r2SCAN on r2SCAN+rVV10 geometries run on pristine β-Ga2O3(010), O atom (bonded to Mo) of intact adsorbed MoO2Cl2, coverage 0.73 per nm² (remark: the surface is metastable, as it has a lower form; at best metastable, as a reacted form is lower; less sure, as electrons probably drifted into a level that the hole pulls down) finished: Bader atomic charge q(O) in the core-hole final state, hole charge counted = -0.48 e, number of electrons gained by the adsorbate on core-hole formation from Bader analysis, which overestimates the charge transfer = 0.47
r2SCAN meta-GGA run on monoclinic zirconia, (Hf_Zr + O_i) complex, charge -2 finished: QTAIM charge of a single O atom 1.5 Å away from the defect centre = -1.28 e, QTAIM charge of a single O atom 1.7 Å away from the defect centre = -1.28 e, QTAIM charge of a single O atom 2.0 Å away from the defect centre = -1.36 e, QTAIM charge of a single O atom 2.1 Å away from the defect centre = -1.36 e, QTAIM charge of a single Zr atom 2.1 Å away from the defect centre = 2.64 e, QTAIM charge of a single O atom 2.2 Å away from the defect centre = -1.30 e